Simulation summary

LAK on r2SCAN geometries predicts that an H atom (of a hydroxyl; nearest O at 1.002 and 1.67 Å; its O has Ga at 1.89 Å (which has 5 O), In at 2.27 Å (6 O), Ga at 2.31 Å (5 O)) at interstitial H (charge +1; as a hydroxyl; nearest metals Ga at 2.5 Å, Ga at 2.6 Å, Ga at 2.7 Å, In at 2.8 Å and Zn at 2.8 Å) in amorphous InGaZnO4 (cooled at 270 K/ps) (remark: such values missed their lab check, which had only other elements; a learned potential made the glass) has a NQCC C_Q for ²H of 0.185 MHz and a quadrupolar asymmetry of 0.08.